{"formula": "MnPt4Zn", "sg": "P4/mmm", "xc": "DFT (PBEsol)", "remark": "not the ground state", "lowest optical phonon at the zone centre (negative if imaginary) [cm⁻¹]": 54.10}
{"formula": "C6H16Al2Cl4N2", "sg": "P-1", "case": "at 1 GPa", "xc": "PET-OMAD-S+D3(BJ) (machine-learned potential)", "lowest optical phonon at the zone centre (negative if imaginary) [cm⁻¹]": 61.67}